r2SCAN run on amorphous In-Ga-Zn-O (In:Ga:Zn = 3:2:1), Ga atom (with a share of the trapped electrons; neighbours O at 1.87, 1.90 and 2.02 Å; nearest metal Zn at 2.52 Å; 3.63 Å from the defect) at interstitial H (charge -1; as a hydroxyl; nearest metals Ga at 2.4 Å, In at 2.8 Å, Zn at 2.9 Å, Zn at 3.0 Å and Ga at 3.6 Å) (remark: not checked against measurements; a learned potential made the glass; it may ionize in a larger cell; metals trap two of the electrons, and in HSE06 such forms are almost never as stable as charge +1; includes a lasting rearrangement of the glass; without the cell's charged background, about 0.2 eV higher per unit of positive charge; with the core hole its sign may differ) finished: initial-state Ga 1s binding-energy shift (relative to its element's mean in the defect-free film) = -0.08 eV, initial-state Ga 1s binding-energy shift (relative to the same atom without the defect) = -0.11 eV
r2SCAN run on a-Ga-Zn-O (cation ratio Ga:Zn = 2:1), Ga atom (bonded to 4 O; 2.94 Å from the defect) at an O vacancy holding one H (charge +1; as H on metal; the missing O was bonded to 3 Ga; nearest metals Ga at 1.8 Å, Ga at 1.9 Å, Ga at 2.9 Å, Ga at 3.5 Å and Zn at 3.5 Å) (remark: not checked against measurements; a learned potential made the glass; without the cell's charged background, about 0.2 eV higher per unit of positive charge; with the core hole its sign may differ) finished: initial-state Ga 1s binding-energy shift (relative to its element's mean in the defect-free film) = 0.01 eV, initial-state Ga 1s binding-energy shift (relative to the same atom without the defect) = 0.41 eV
r2SCAN run on amorphous In-Ga-Zn-O (In:Ga:Zn = 2:1:3), Ga atom (bonded to 5 O; 2.84 Å from the defect) at an O vacancy holding one H (charge -1; as H on metal; the missing O was bonded to 1 In and 2 Zn; nearest metals Zn at 1.2 Å, In at 1.8 Å, Zn at 2.0 Å, Zn at 3.2 Å and Zn at 3.3 Å) (remark: not checked against measurements; a learned potential made the glass; it may ionize in a larger cell; metals trap two of the electrons, and in HSE06 such forms are almost never as stable as charge +1; without the cell's charged background, about 0.2 eV higher per unit of positive charge; with the core hole its sign may differ) finished: initial-state Ga 1s binding-energy shift (relative to its element's mean in the defect-free film) = 0.20 eV, initial-state Ga 1s binding-energy shift (relative to the same atom without the defect) = 0.02 eV
r2SCAN run on amorphous In-Ga oxide (In:Ga = 1:1), Ga atom (bonded to 3 O and 1 H; to 4 O without the defect; 1.75 Å from the defect) at an O vacancy holding two H (charge +2; as one H on metal and a hydroxyl; the missing O was bonded to 3 Ga; nearest metals Ga at 1.9 Å, Ga at 2.0 Å, Ga at 2.4 Å, In at 3.3 Å and Ga at 3.3 Å) (remark: not checked against measurements; a learned potential made the glass; without the cell's charged background, about 0.2 eV higher per unit of positive charge; with the core hole its sign may differ) finished: initial-state Ga 1s binding-energy shift (relative to its element's mean in the defect-free film) = 0.67 eV, initial-state Ga 1s binding-energy shift (relative to the same atom without the defect) = 0.76 eV
r2SCAN run on a-In-Ga-O (cation ratio In:Ga = 2:1), Ga atom (bonded to 4 O; to 5 O without the defect; 2.14 Å from the defect) at an O vacancy (charge +2; the missing O was bonded to 1 In and 2 Ga; nearest metals Ga at 2.1 Å, Ga at 2.2 Å, In at 2.3 Å, Ga at 3.2 Å and In at 3.5 Å) (remark: not checked against measurements; a learned potential made the glass; without the cell's charged background, about 0.2 eV higher per unit of positive charge; with the core hole its sign may differ) finished: initial-state Ga 1s binding-energy shift (relative to its element's mean in the defect-free film) = 0.67 eV, initial-state Ga 1s binding-energy shift (relative to the same atom without the defect) = 0.62 eV
r2SCAN run on amorphous Ga2O3, Ga atom (bonded to 5 O; 3.42 Å from the defect) at interstitial H (charge -1; as a hydroxyl; nearest metals Ga at 2.5 Å, Ga at 2.5 Å, Ga at 2.7 Å, Ga at 2.9 Å and Ga at 3.1 Å) (remark: not checked against measurements; a learned potential made the glass; metals trap two of the electrons; without the cell's charged background, about 0.2 eV higher per unit of positive charge; with the core hole its sign may differ) finished: initial-state Ga 1s binding-energy shift (relative to its element's mean in the defect-free film) = -0.30 eV, initial-state Ga 1s binding-energy shift (relative to the same atom without the defect) = 0.01 eV
r2SCAN run on amorphous In-Ga-Zn-O (In:Ga:Zn = 3:1:2), Ga atom (with a share of the trapped electrons; neighbours O at 1.87, 1.88 and 1.91 Å; nearest metal In at 2.73 Å; 2.6 Å from the defect) at interstitial H (charge -1; as a hydroxyl; nearest metals Ga at 2.6 Å, In at 2.7 Å, In at 2.7 Å, Zn at 2.8 Å and Zn at 2.8 Å) (remark: not checked against measurements; a learned potential made the glass; metals trap two of the electrons, and in HSE06 such forms are almost never as stable as charge +1; includes a lasting rearrangement of the glass; without the cell's charged background, about 0.2 eV higher per unit of positive charge; with the core hole its sign may differ) finished: initial-state Ga 1s binding-energy shift (relative to its element's mean in the defect-free film) = 0.33 eV, initial-state Ga 1s binding-energy shift (relative to the same atom without the defect) = 0.05 eV
r2SCAN run on a-Ga-Zn-O (cation ratio Ga:Zn = 5:1), Ga atom (bonded to 5 O; 3.90 Å from the defect) at interstitial H (charge +1; as a hydroxyl; nearest metals Ga at 2.4 Å, Ga at 2.5 Å, Ga at 2.9 Å, Ga at 3.1 Å and Zn at 3.3 Å) (remark: not checked against measurements; a learned potential made the glass; without the cell's charged background, about 0.2 eV higher per unit of positive charge; with the core hole its sign may differ) finished: initial-state Ga 1s binding-energy shift (relative to its element's mean in the defect-free film) = 0.06 eV, initial-state Ga 1s binding-energy shift (relative to the same atom without the defect) = -0.04 eV
r2SCAN run on a-In-Ga-O (cation ratio In:Ga = 1:5), Ga atom (neighbours O at 1.82, 1.83 and 1.86 Å; H at 1.61 Å; nearest metal Ga at 3.02 Å; 1.61 Å from the defect) at an O vacancy holding one H (charge +1; as H on metal; the missing O was bonded to 1 In and 2 Ga; nearest metals Ga at 1.7 Å, In at 2.1 Å, Ga at 2.3 Å, Ga at 3.2 Å and Ga at 3.4 Å) (remark: not checked against measurements; a learned potential made the glass; without the cell's charged background, about 0.2 eV higher per unit of positive charge; with the core hole its sign may differ) finished: initial-state Ga 1s binding-energy shift (relative to its element's mean in the defect-free film) = 0.71 eV, initial-state Ga 1s binding-energy shift (relative to the same atom without the defect) = 0.65 eV
r2SCAN run on amorphous In-Ga-Zn-O (In:Ga:Zn = 2:3:1), Ga atom (bonded to 4 O; 2.76 Å from the defect) at interstitial H (charge +1; as a hydroxyl; nearest metals Ga at 2.6 Å, Ga at 2.6 Å, In at 2.7 Å, Zn at 2.8 Å and Ga at 2.8 Å) (remark: not checked against measurements; a learned potential made the glass; includes a lasting rearrangement of the glass; without the cell's charged background, about 0.2 eV higher per unit of positive charge; with the core hole its sign may differ) finished: initial-state Ga 1s binding-energy shift (relative to its element's mean in the defect-free film) = -0.11 eV, initial-state Ga 1s binding-energy shift (relative to the same atom without the defect) = 0.11 eV
r2SCAN run on a-Ga-Zn-O (cation ratio Ga:Zn = 1:1), Ga atom (with a share of the trapped electrons; neighbours O at 1.87, 1.93 and 1.95 Å; nearest metal Ga at 2.49 Å; 1.63 Å from the defect) at an O vacancy (charge 0; the missing O was bonded to 2 Ga and 2 Zn; nearest metals Ga at 1.2 Å, Ga at 1.6 Å, Zn at 2.4 Å, Zn at 2.4 Å and Zn at 3.4 Å) (remark: not checked against measurements; a learned potential made the glass; with the core hole its sign may differ) finished: initial-state Ga 1s binding-energy shift (relative to its element's mean in the defect-free film) = 0.21 eV, initial-state Ga 1s binding-energy shift (relative to the same atom without the defect) = 0.09 eV
r2SCAN run on a-In-Ga-O (cation ratio In:Ga = 1:2), Ga atom (bonded to 4 O; 3.08 Å from the defect) at an O vacancy holding one H (charge -1; as H on metal; the missing O was bonded to 1 In and 2 Ga; nearest metals Ga at 1.6 Å, In at 1.7 Å, Ga at 2.1 Å, Ga at 3.2 Å and Ga at 3.8 Å) (remark: not checked against measurements; a learned potential made the glass; metals trap two of the electrons, and in HSE06 such forms are almost never as stable as charge +1; without the cell's charged background, about 0.2 eV higher per unit of positive charge; with the core hole its sign may differ) finished: initial-state Ga 1s binding-energy shift (relative to its element's mean in the defect-free film) = -0.12 eV, initial-state Ga 1s binding-energy shift (relative to the same atom without the defect) = -0.04 eV